Q: What does DFT (PBEsol) give for VIn4 (Im-3m)?
A: The average DOS within approximately ±0.4 eV of the Fermi level is 0.764 states/eV per atom, the spin polarisation in the vicinity of the Fermi level is -29.18 % and the max. atomic spin moment ms is 0.777 μ_B.

Task: estimate the r2SCAN+SOC result for ordered BaMg₂In₁.₅Ga₀.₅ (P4̄m2, tetragonal).
Answer: average DOS within approximately ±0.4 eV of the Fermi level 0.589 states/eV per atom

Task: estimate the HSE06 hybrid DFT result for Hf substituting for Ti in Ti2VMo2 (R-3m) (1 in 14).
Answer: substitution energy 0.49 eV

Task: estimate the HSE06 hybrid DFT result for an Al₃Co₂Ti₃(101̄0) slab (P6̄2m, hexagonal) (film thickness 17.4 Å) (remark: doubtful: it includes the strain energy of another functional's geometry).
Answer: surface energy per unit area 2.63 J/m²